Within r2SCAN meta-GGA, AuPd5As in P4/mmm is found to have a shear modulus G of 47.7 GPa, a Young's modulus of 131 GPa, a Poisson ratio (ν) of 0.37, a theoretical density of 11.9 g/cm3, a K of 165 GPa and an elastic anisotropy (universal index) of 0.27.
AlY4SeS2 in P2/m was studied in r2SCAN meta-GGA, where its shear modulus G equals 46.5 GPa, its Young's modulus equals 116 GPa, its Poisson ratio (ν) equals 0.25, its theoretical density equals 4.66 g/cm3, its K equals 75.9 GPa and its elastic anisotropy (universal index) equals 1.1.
WTi2B6 in P6/mmm was studied in r2SCAN meta-GGA, where its shear modulus G equals 247 GPa, its Young's modulus equals 577 GPa, its Poisson ratio (ν) equals 0.17, its theoretical density equals 7.46 g/cm3, its K equals 290 GPa and its elastic anisotropy (universal index) equals 0.14.
SnBa3O in Imma was studied in r2SCAN+rVV10, where its shear modulus G equals 26.8 GPa, its Young's modulus equals 66.4 GPa, its Poisson ratio (ν) equals 0.24, its theoretical density equals 5.65 g/cm3, its K equals 42.3 GPa and its elastic anisotropy (universal index) equals 0.02.
Within r2SCAN meta-GGA, ordered Zr0.5Ti0.5Zn2 in F-43m is found to have a shear modulus G of 73.2 GPa, a Young's modulus of 181 GPa, a Poisson ratio (ν) of 0.24, a theoretical density of 7.07 g/cm3, a K of 116 GPa and an elastic anisotropy (universal index) of 0.01.
Within r2SCAN+rVV10, CuLaCaTe2Se in Cmcm is found to have a shear modulus G of 22.9 GPa, a Young's modulus of 59.4 GPa, a Poisson ratio (ν) of 0.29, a theoretical density of 5.74 g/cm3, a K of 48.0 GPa and an elastic anisotropy (universal index) of 0.58.
Sc3Ge2 in R-3 was studied in r2SCAN meta-GGA, where its shear modulus G equals 53.6 GPa, its Young's modulus equals 131 GPa, its Poisson ratio (ν) equals 0.23, its theoretical density equals 4.45 g/cm3, its K equals 78.2 GPa and its elastic anisotropy (universal index) equals 0.33.
Rh2Se3 in Pbcn was studied in r2SCAN meta-GGA, where its shear modulus G equals 67.2 GPa, its Young's modulus equals 173 GPa, its Poisson ratio (ν) equals 0.29, its theoretical density equals 8.02 g/cm3, its K equals 134 GPa and its elastic anisotropy (universal index) equals 0.33.
Within r2SCAN meta-GGA, Dy6Cu16Al7 in Fm-3m is found to have a shear modulus G of 60.7 GPa, a Young's modulus of 153 GPa, a Poisson ratio (ν) of 0.26, a theoretical density of 7.90 g/cm3, a K of 104 GPa and an elastic anisotropy (universal index) of 0.00.
Within r2SCAN+U+rVV10, Fe2BiSi2O9 in P1 is found to have a shear modulus G of 38.3 GPa, a Young's modulus of 96.7 GPa, a Poisson ratio (ν) of 0.26, a theoretical density of 4.97 g/cm3, a K of 55.2 GPa and an elastic anisotropy (universal index) of 3.2.
AuCa2Si2 in C2/m was studied in r2SCAN meta-GGA, where its shear modulus G equals 34.1 GPa, its Young's modulus equals 81.4 GPa, its Poisson ratio (ν) equals 0.20, its theoretical density equals 4.96 g/cm3, its K equals 30.1 GPa and its elastic anisotropy (universal index) equals 3.5.
ZnPd4 in R-3m was studied in r2SCAN meta-GGA, where its shear modulus G equals 57.6 GPa, its Young's modulus equals 155 GPa, its Poisson ratio (ν) equals 0.35, its theoretical density equals 11.1 g/cm3, its K equals 171 GPa and its elastic anisotropy (universal index) equals 1.2.